Simulation summary

DFT-PBEsol predicts that a neutral aluminum vacancy (8-fold site) in Ru$_{3}$CoAl$_{4}$ [P4/mmm] (supercell of 32 atoms) has a DOS within ~0.4 eV of E$_{F}$ of 0.820 states/eV per atom.

PBEsol+SOC predicts that PuOF [P4/nmm] has a highest spin moment of any atom of 4.637 Bohr magnetons and a largest absolute orbital contribution to an atom's magnetic moment of 2.546 Bohr magnetons.

DFT-HSE06 predicts that a (11$\bar{2}$0)-oriented AgCu$_{3}$Al$_{3}$ surface [R3m] (5.5 Å thick film) (remark: doubtful: the cells may differ in a second way, such as a distortion that only some of them made, so their differences needn't come from the stated change) has a work function Φ of 4.17 eV.

r²SCAN+SOC predicts that neutral antisite gallium on the silicon sublattice (4-fold site) in Ba$_{2}$GaAl$_{4}$Si$_{3}$ [P$\bar{4}$m2] (40-atom simulation cell, with respect to the elemental phases) (remark: doubtful: it includes the strain energy of another functional's geometry) has a formation energy of -0.48 eV.